Calculated properties

a Ga dangling bond (backed by three As) near the interface of Al2O3 on In0.5Ga0.5As(110), 1.2 Å into the In0.5Ga0.5As from interface 1, the upper (110) face of In0.5Ga0.5As against Al2O3, total charge 0, reaction: Ga• + H2 → Ga-H + H; HSE06 (remark: one path at one site in one model; not checked against measurements); total-energy change from separated reactants to separated products: 1.61 eV
three-N-backed Al dangling-bond trap near Si3N4 on polar-face Al0.25Ga0.75N, 0.7 Å into the Al0.25Ga0.75N from interface 1, the metal face, (0001), of Al0.25Ga0.75N against Si3N4, total charge 0, reaction: Al• + H2 → Al-H + H; HSE06 (remark: one path at one site in one model; not checked against measurements); total-energy change from separated reactants to separated products: 0.93 eV
SiO2 on Si0.75Ge0.25(110) strained to Si, Si dangling bond (backed by three Si, a centre of the Pb family) near the interface, 0.9 Å into the Si0.75Ge0.25 from interface 1, total charge 0, reaction: Si• + H2 → Si-H + H; HSE06 (remark: one path at one site in one model; this method missed its lab check); total-energy change from separated reactants to separated products: 1.10 eV
dangling bond of C3≡Si• type near the SiO2 interface with both polar faces of 4H-SiC (model 3), 0.6 Å into the 4H-SiC from interface 1, the Si face, (0001), of 4H-SiC against SiO2, total charge 0, reaction: Si• + HCl → Si-Cl + H; r2SCAN+rVV10 (remark: one path at one site in one model; not checked against measurements); total-energy change from separated reactants to separated products: -0.20 eV
a Si dangling bond (backed by two Si and one O) near the interface of HfO2/SiO2 on Si(001) (model 2), 0.5 Å into the Si from interface 1, the upper (001) face of Si against SiO2, total charge 0, reaction: Si• + HF → Si-F + H; HISS (remark: one path at one site in one model; an end point may not be fully relaxed; not checked against measurements); total-energy change from separated reactants to separated products: -0.40 eV
twofold-coordinated N with a dangling bond (bonded to two Si) near Si3N4/GaN interfaces on polar GaN faces, 2.7 Å into the amorphous Si3N4 from interface 1, the Ga face, (0001), of GaN against Si3N4, total charge 0, reaction: N• + H2 → N-H + H; HSE06 (remark: one path at one site in one model; the bonds that change differ from those named; not checked against measurements); total-energy change from separated reactants to separated products: -0.22 eV
Si dangling bond bonded to two O atoms and one Si atom near the interface between SiO2 and Si(111), 1.4 Å into the amorphous SiO2 from interface 1, total charge 0, reaction: Si• + HCl → Si-Cl + H; HISS (remark: one path at one site in one model; an end point may not be fully relaxed; not checked against measurements); total-energy change from separated reactants to separated products: -0.08 eV
Si dangling bond back-bonded to three Si atoms near the HfO2/Si(001) interface, 0.6 Å into the Si from interface 1, the upper (001) face of Si against HfO2, total charge 0, reaction: Si• + H2 → Si-H + H; RPBE (remark: one path at one site in one model; the same calculation in HSE06 missed its lab check); total-energy change from separated reactants to separated products: 1.51 eV